Simulation summary

Ni9Hf2Mg (space group P4/mmm), biaxially strained by +2.4% in the (001) plane by r2SCAN => magnetic moment 0.1 μ_B/atom
chalcopyrite silver thiogallate (space group I-42d) by HSE06 => calculated energy band gap 2.3 eV [lab value: band gap = 2.67 eV]
Zr4InGa (space group C2/m) by SevenNet-0 (machine-learned potential) (remark: doubtful: it relaxed to a cell whose proportions differ from the given one's by over 8%) => modulus of rigidity (Hill average) 17.32 GPa, E_VRH 49.34 GPa, Voigt-Reuss-Hill Poisson ratio ν_VRH 0.424, longitudinal wave speed cL in a polycrystal 4.336 km/s, polycrystalline shear wave velocity 1.575 km/s, Debye temperature from elastic wave velocities 190.7 K
VTa2N3 (space group P-6) by r2SCAN => DOS within ~0.2 eV of EF 0.193 states/eV per atom